Simulation summary

We ran phonons alone in r²SCAN, at 300 K on NiAs-type AlP in P63/mmc and found that its mean free path of electrons at 300 K in r2SCAN is 14.4 nm.
When HfAlB₄ in P6/mmm, No. 191 is calculated with r2SCAN, the net magnetic moment is 0.00 μB per atom.
When LuAgSe₂ in I4₁md, No. 109 is calculated with HSE06, the calculated least direct gap is 2.78 eV.
When PbInSeBr in R3m, No. 160 is calculated with r²SCAN+rVV10, the volume is 31.6 Å³ per atom.
When PtBe₂ in I4/mmm, No. 139 is calculated with r2SCAN, the formation energy is -0.33 eV per atom.
We ran r2SCAN on Cs₂CeF₆ in P3̄m1, No. 164 and found that its static dielectric constant is 8.5.
When Li₄Ga₂Si₂O₉ in P1, No. 1 is calculated with r2SCAN, the net magnetic moment is 0.00 μB per atom.
When RhSn₂ in I4/mcm, No. 140 is calculated with r2SCAN, the formation energy is -0.35 eV per atom.
We ran r2SCAN on Ca3Ni2 in I4/mmm and found that its volume is 26.8 Å³ per atom.
We ran an optimally tuned hybrid (PBE-based) on LuAlSnO₅ in Pbam, No. 55 and found that its tuned share of exact exchange at short range is 28.8 % and its spread of the Wannier function that it's tuned on is 1.10 Å².
When Ba₂(BH₄)As in R3m, No. 160 is calculated with DD-RSH-CAM with spin-orbit coupling, the calculated excess of the least direct gap over the band gap by DD-RSH-CAM is 0.00 eV.
When AgAu3O6 in Pc is calculated with r²SCAN+rVV10, the density is 10.30 g/cm³, the energy above competing phases is 44 meV/atom and the cohesive energy is 3.33 eV/atom.